Simulation summary

lanthanum- and tantalum-doped TiO2 anatase (1 La and 1 Ta in place of titanium in 8 formula units), lowest arrangement found, stress-free / r²SCAN+rVV10 (remark: this method missed its lab check; the rutile cell is partly reconstructed; these methods wrongly put other TiO2 phases below rutile) / total energy with respect to the rutile phase: -65.2 meV per formula unit
Ni at the Ru(0001)/TiN(111) coincidence interface with Ti-terminated TiN, one solute atom per 1.01 nm², matched at 16:13 surface cells, rotated by 13.9°, TiN strained by 0.3% and 0.3% / RPBE (remark: not checked against measurements; an idealized interface, with no sites tried inside the TiN) / solute segregation energy to the lowest-energy site from a substitutional site in bulk Ru (negative if bound): -0.52 eV
fifth intermediate in the aqueous cleavage of the Si-N bond of Si(NH2)3-NHSiH3 (a cluster model of silicon nitride) by water (helped by ethylenediamine), 3 further explicit waters, etchant at 1 mol/L, associative path; at this point: adduct / ωB97M-V/SMD//B3LYP-D4 / Wiberg bond order (WBO) of the silicon–nitrogen bond to the leaving group: 0.41 / intrinsic atomic orbital partial charge on the central silicon atom: 1.70 e / leaving N atom charge (IAO): -0.95 e / Si–O Wiberg index for the newly created bond: 0.86
gaseous SeH(NEtMe), name: (ethylmethylamido)hydridoselenium / ωB97M-V//ωB97X-D3(BJ) / Se 4p character of the vertically ionized orbital: 93 % / r_rms of the orbital vacated on vertical ionisation: 1.5 angstrom
the reaction cyclo[CH(SiCl)CHCHCHCH]* → (Cp)* + SiCl* on Ni/Si-terminated NiSi(111) / r²SCAN+rVV10//rev-vdW-DF2 (remark: not checked against measurements) / reaction energy E_rxn, non-interacting separate adsorbates: -0.99 eV
free-standing (112) slab of tetragonal (P42/nmc) ZrO2 with 8 cation layers, indexed on a 3.6 × 3.6 × 5.2 Å cell, with 1 HF taken up on each face per 37 Å² cell / r²SCAN+rVV10 (remark: not checked against measurements; it may have no barrier to the lower form; only metastable) / mean QTAIM charge of the cations in cation plane 1 from the surface (top and bottom averaged): 2.66 e / mean QTAIM charge of the cations in cation plane 2 from the surface (top and bottom averaged): 2.66 e / mean QTAIM charge of the cations in cation plane 3 from the surface (top and bottom averaged): 2.70 e / mean QTAIM charge of the cations in cation plane 4 from the surface (top and bottom averaged): 2.68 e
SiClN(C(CH3)(NCH(CH3)2))(CH(CH3)2)* → iPr-amd* + SiCl* on the Ni-terminated δ-Ni2Si(100) surface (axes b < a < c), iPr-amd: N,N'-diisopropylacetamidinate / harmonic transition-state theory on rev-vdW-DF2 (remark: this method missed its lab check on barriers) / log10(k1/s⁻¹), forward step, T = 200 °C: 5.5 / log10(k1/s⁻¹), forward step, T = 300 °C: 6.7 / log10(k1/s⁻¹), forward step, T = 400 °C: 7.6 / lg(k_rev/s⁻¹) at 300 °C, site-normalised, unit coverages: 7.6
m-Hf0.5Zr0.5O2 (100) slab in vacuum (P21/c, 6 cation layers), Hf and Zr in alternate planes, with 4 H2O taken up on each face per 27 Å² cell / r²SCAN+rVV10 (remark: not checked against measurements; some molecules are loosely bound and turn easily; sensitive to the arrangement of H) / out-of-plane distance between metal-ion layers 1 and 2, numbered from the termination with the higher vacuum level: 2.253 angstrom / out-of-plane distance between metal-ion layers 2 and 3, numbered from the termination with the higher vacuum level: 2.791 angstrom / out-of-plane distance between metal-ion layers 3 and 4, numbered from the termination with the higher vacuum level: 2.253 angstrom / out-of-plane distance between metal-ion layers 4 and 5, numbered from the termination with the higher vacuum level: 2.791 angstrom / out-of-plane distance between metal-ion layers 5 and 6, numbered from the termination with the higher vacuum level: 2.253 angstrom
amorphous Si3N4 with 4.3×10¹⁴ cm⁻² NH2 and 4.3×10¹⁴ cm⁻² NH, reaction N-[C4H8O]* + HfCp(NMe2)3 → N-Hf(C5H5)(NMe2)2* + [C4H8O]NMe2* (HfCp(NMe2)3 = (cyclopentadienyl)tris(dimethylamido)hafnium) at a full inhibitor layer of butanal (bound by butanal → C4H8O*; 0.9 per nm²), 1.16 nm² cell / optB88-vdW//r²SCAN+rVV10 (remark: not checked against measurements; a structure isn't fully relaxed; from a constrained structure, not a true saddle; its edge-sharing tetrahedra may be unusually reactive; one patch of a glass that a learned potential made; the slab has a lower form) / transition-state energy relative to the separated reactants: 4.09 eV / energy barrier with respect to the adsorbed state: 5.48 eV
an O vacancy holding one H in amorphous Ga-Zn oxide (Ga:Zn = 1:1), mean over 3 sites with 2 Ga + 2 Zn around the site / HSE06 (remark: a learned potential made the glass; not checked against measurements) / reaction energy per H atom for vacancy filling by H2 gas (negative if favourable), vacancy charge 0 empty and +1 filled, EF at the conduction band minimum: 0.02 eV / reaction energy per H atom for vacancy filling by H2 gas (negative if favourable), vacancy charge +2 empty and +1 filled, EF at the conduction band minimum: -1.13 eV
CH3 adlayer/ε-TaN(10-11) (N-terminated), 1.12 nm² cell / rev-vdW-DF2 / φ (coverage 7.1 nm⁻²): 4.57 eV / average Bader charge per adsorbate at a coverage of 7.1 nm⁻²: -0.48 e / φ (coverage 8.9 nm⁻²): 4.07 eV / average Bader charge per adsorbate at a coverage of 8.9 nm⁻²: -0.33 e / φ (coverage 10.7 nm⁻²): 3.54 eV / average Bader charge per adsorbate at a coverage of 10.7 nm⁻²: -0.24 e
non-crystalline In-Zn oxide of metal composition In:Zn = 1:3, Zn atom (bonded to 4 O; 3.91 Å from the defect) at interstitial H (charge +1; as a hydroxyl; nearest metals Zn at 2.4 Å, Zn at 2.5 Å, Zn at 2.6 Å, In at 2.7 Å and Zn at 2.8 Å) / LAK on r²SCAN geometries (remark: such values missed their lab check; a learned potential made the glass; includes a lasting rearrangement of the glass) / ⁶⁷Zn quadrupole coupling constant (C_Q): 29.2 MHz